First-principles data

Calculations on an interstitial vanadium atom in elemental silicon (Si) (charge 0, spin 5/2, about Td symmetry, nucleus: V with 10 Si at 2.49 to 2.73 Å, part of the defect and with the most spin) with r2SCAN on HSE06 geometries (remark: transition-metal guests' couplings missed their lab check; the ground state is unsure; the orbital term is left out, and may be large) yield an isotropic ⁵¹V hyperfine coupling a of -8.26 MHz and an axial ⁵¹V hyperfine coupling b (A∥ = a + 2b) of 0.00 MHz.